First-principles data

At the DFT (PBE) level, Ba₂CuB₆O₁₂ in R3̄ shows a magnetization M of 0.05 μ_B/atom.

At the PET-MAD-S 1.6 (machine-learned potential) level, YN in P6₃/mmc (initial structure: NiAs type) shows a polycrystalline shear modulus in the Voigt-Reuss-Hill approximation of 89.21 GPa, a Young's modulus (Voigt–Reuss–Hill average) of 222.7 GPa, an energy relative to the rock-salt phase of 367.9 meV per atom, a ν (Hill average) of 0.248, an aggregate compressional wave velocity V_P of 6.838 km/s and a S-wave velocity of the polycrystalline material of 3.957 km/s.